First-principles data

crystal & symmetry & theory & remark & formation energy referenced to the Fm$\bar{3}$m phases of PbSe and PbS [meV atom⁻¹] \\
\hline
Pb$_4$Se$_3$S & Pm$\bar{3}$m, cubic & PW91 & doubtful: it includes the strain energy of another functional's geometry & 9.165 \\